Computed values

* tetragonal NdGa$_{2}$Al$_{2}$ (space group I4/mmm, tetragonal): DFT (r2SCAN) magnitude of the Al quadrupole coupling constant 3.54 MHz, frequency of the uppermost Al NQR line 1.06 MHz